{"compound": "[Mg(C₂H₄NO₂)(H₂O)₄]⁺ cation in water", "system": "octahedral, singlet, ligand bound by 1 amine N and 1 carboxyl O; ligand, in any protonation state: glycinate", "method": "B3LYP-D4/C-PCM with no outer waters", "d(Mg–O_carboxyl) [Å]": 2.036, "length of the bond between Mg and the amine N of the ligand [Å]": 2.181, "d_min(Mg–OH2) [Å]": 2.090, "maximum Mg–O distance to coordinated water [Å]": 2.108}